Calculated properties

* Co2NiAl3 (Cmmm): PET-OMat-S (machine-learned potential) compression modulus 166 GPa
* orthorhombic Ti2HfSiO8 (Cmm2, orthorhombic), neutral vacant O site (next to 1 Hf and 2 Ti), periodic cell with 48 atoms: PBEsol (remark: doubtful: the moment doesn't fit the electron count, so bands are partly filled on this k-mesh) cell spin magnetic moment 1.778 μB, highest spin moment of any atom 0.454 μB
* orthorhombic Pb3O4 (Pbam, orthorhombic): HSE06 calculated max. energy gap near EF 1.899 eV, calculated gap between the highest occupied and lowest unoccupied levels 1.899 eV [lab value: Pb3O4 (red lead, P42/mbc): band gap 2.14 eV]
* tetragonal HfCo2Si2 (I4/mmm, tetragonal), Y on the Hf site, 1 out of 5: HSE06 density of states within about 0.4 eV of the Fermi energy 0.281 states/eV per atom
* Fr2NiF6 (Fm-3m), neutral H interstitial, 36-atom cell: r2SCAN cell spin magnetic moment 1.002 μB, highest spin moment of any atom 0.366 μB
* trigonal PdRhIr (P-3m1, trigonal): PBEsol density of states within about 0.4 eV of the Fermi energy 1.233 states/eV per atom
* monoclinic Al6Cu (C2/m, monoclinic): PBEsol cell volume per atom 15 Å³ per atom
* tetragonal AlPd9V2 (P4/mmm, tetragonal): BEEF-vdW density of states within about 0.4 eV of the Fermi energy 0.830 states/eV per atom, DOS spin polarization near EF 52.93 %, highest spin moment of any atom 1.044 μB
* B2 IrAl (Pm-3m), Sc substituting for Ir, 6.25% Sc: r2SCAN+rVV10 density of states within about 0.4 eV of the Fermi energy 0.385 states/eV per atom
* tetragonal Hg3STe2 (I-4m2, tetragonal), (100)-oriented surface, 4.5-Å-thick slab: HSE06 valence band maximum below the vacuum level 5.5 eV
* rhombohedral PdCoSi4 (R-3m, rhombohedral), (11-20)-oriented surface, 7.7-Å-thick slab: r2SCAN WF 5.0 eV
* TlHgInBr5Cl (P1): SevenNet-l3i5 (machine-learned potential) cell volume per atom 37 Å³ per atom
* α-MoB2 (P6/mmm, hexagonal), Br on the B site, 1 out of 16: r2SCAN+SOC density of states within about 0.4 eV of the Fermi energy 0.389 states/eV per atom
* monoclinic Cd2SrK2O4 (C2/m, monoclinic): LMBJ calculated max. energy gap near EF 3.146 eV, calculated gap between the highest occupied and lowest unoccupied levels 3.146 eV
* tetragonal InPd2Pu2 (P4/mbm, tetragonal): LDA (remark: not the ground state) net magnetic moment μ 2.1 Bohr magnetons per atom
* orthorhombic Zr2HfO (Pnna, orthorhombic): TASK density of states within about 0.4 eV of the Fermi energy 0.415 states/eV per atom